Calculated properties

Compound	Space group	Functional	Result
Mg8Au2Ga	C2/m	DFT (r2SCAN)	occupation n_5d per Au atom 9.8; occupied Au 5d band center relative to the Fermi level -5.34 eV; occupation n_4s per Ga atom 1.7; occupied Ga 4s band center relative to the Fermi level -6.38 eV; occupation n_4p per Ga atom 3.9; occupied Ga 4p band center relative to the Fermi level -2.40 eV
Ga1 Pd2 Sc4	R-3m, #166	DFT (r2SCAN)	occupation n_3d per Sc atom 1.8; occupied Sc 3d band center relative to the Fermi level -1.94 eV; occupation n_4d per Pd atom 9.2; occupied Pd 4d band center relative to the Fermi level -3.88 eV; occupation n_4s per Ga atom 1.3; occupied Ga 4s band center relative to the Fermi level -6.48 eV
O1 P3 Sr3 Ta1	Pnma, #62	r2SCAN+rVV10	occupation n_5d per Ta atom 3.5; occupied Ta 5d band centre relative to the VBM -2.76 eV; occupation n_3p per P atom 4.5; occupied P 3p band centre relative to the VBM -1.38 eV; occupation n_2p per O atom 5.0; occupied O 2p band centre relative to the VBM -4.62 eV
Al1 Ca2 F8 In1	P2/m, #10	DFT (r2SCAN)	occupation n_5s per In atom 1.8; occupied In 5s band centre relative to the VBM -1.61 eV; occupation n_5p per In atom 0.5; occupied In 5p band centre relative to the VBM -5.24 eV; occupation n_3p per Al atom 0.5; occupied Al 3p band centre relative to the VBM -6.73 eV
Mo1 Pt2	I4/mmm, #139	DFT (r2SCAN)	occupation n_4d per Mo atom 5.1; occupied Mo 4d band center relative to the Fermi level -3.23 eV; occupation n_5d per Pt atom 8.9; occupied Pt 5d band center relative to the Fermi level -4.02 eV
Au1 Ba2	Pbca, #61	DFT (r2SCAN)	occupation n_5p per Ba atom 6.0; occupied Ba 5p band center relative to the Fermi level -14.59 eV; occupation n_5d per Au atom 9.8; occupied Au 5d band center relative to the Fermi level -4.74 eV
In4 Pd2 Sc5	Pbam, #55	DFT (r2SCAN)	occupation n_3d per Sc atom 1.8; occupied Sc 3d band center relative to the Fermi level -1.87 eV; occupation n_4d per Pd atom 9.2; occupied Pd 4d band center relative to the Fermi level -3.83 eV; occupation n_5s per In atom 1.2; occupied In 5s band center relative to the Fermi level -5.94 eV
Ir4 Si10 Y5	P4/mbm, #127	DFT (r2SCAN)	occupation n_4d per Y atom 2.2; occupied Y 4d band center relative to the Fermi level -2.98 eV; occupation n_5d per Ir atom 8.1; occupied Ir 5d band center relative to the Fermi level -3.57 eV; occupation n_3p per Si atom 2.8; occupied Si 3p band center relative to the Fermi level -3.51 eV
Br8 Cl1 Nb2	P-1, #2	r2SCAN+rVV10	occupation n_4d per Nb atom 3.7; occupation n_4p per Br atom 5.2; occupied Br 4p band centre relative to the VBM -3.09 eV; occupation n_3p per Cl atom 5.3; occupied Cl 3p band centre relative to the VBM -4.45 eV
B2 ScCd	Pm-3m, #221	DFT (r2SCAN)	occupation n_3d per Sc atom 2.1; occupied Sc 3d band center relative to the Fermi level -1.40 eV; occupation n_4d per Cd atom 9.9; occupied Cd 4d band center relative to the Fermi level -8.99 eV
Ag2 Br5 Se1	Cmcm, #63	r2SCAN+rVV10	occupation n_4d per Ag atom 9.9; occupied Ag 4d band center relative to the Fermi level -3.13 eV; occupation n_4p per Se atom 3.5; occupation n_4p per Br atom 5.3; occupied Br 4p band center relative to the Fermi level -3.22 eV
ordered Mg0.8Zn0.2	I4/m, #87	DFT (r2SCAN)	occupation n_3d per Zn atom 10; occupied Zn 3d band center relative to the Fermi level -7.66 eV
Sc4AlSnN2	P-6m2	DFT (r2SCAN)	occupation n_5p per Sn atom 2.9; occupied Sn 5p band center relative to the Fermi level -3.00 eV; occupation n_2p per N atom 4.2; occupied N 2p band center relative to the Fermi level -4.16 eV
In1 Nb1 O6 Sr2	Fm-3m, #225	DFT (r2SCAN)	occupation n_2p per O atom 5.1; occupied O 2p band centre relative to the VBM -1.89 eV
Cs1 O6 Pa2	Fd-3m, #227	DFT (r2SCAN)	occupation n_2p per O atom 4.6; occupied O 2p band center relative to the Fermi level -1.74 eV
C4H16Mo4N2O14	P-1, #2	r2SCAN+U+rVV10	occupation n_2p per C atom 3.0; occupied C 2p band centre relative to the VBM -4.26 eV; occupation n_2p per O atom 4.8; occupied O 2p band centre relative to the VBM -2.13 eV